According to optB86b-vdW, molybdenum chromium nitride (Mo5CrN6) [#12] (constrained to the Hf5CrN6 lattice) has a net moment of 0.26 μB per atom.
According to OFR2, hafnium ruthenium carbide (HfRu3C) [#221] (-1.6% biaxial strain parallel to (110)) has a calculated band gap of 0.00 eV.